Simulation summary

double perovskite Ba2ScTaO6 (Fm-3m) was studied in r2SCAN, where its mass density equals 7.09 g cm⁻³, its formation energy with respect to competing phases equals -103 meV per atom and its cohesive energy E<sub>c</sub> equals 6.81 eV/atom.